Computed values

Y2O (P-3m1), on the lattice of Sc2O
functional: DFT (LDA)
theoretical band gap: 0.00 eV